Simulation summary

## Ni₅GaB [No. 123]
r2SCAN results
interband ε2 (3 eV): 11
interband ε2 (5 eV): 6.8